Computed values

With r²SCAN with HSE06 band edges, we obtain for a film of YB<sub>12</sub> on AlN(000-1) (remark: this method failed its lab check) a Schottky barrier to the conduction band of 1.31 eV and a Schottky barrier to the valence band of 4.29 eV.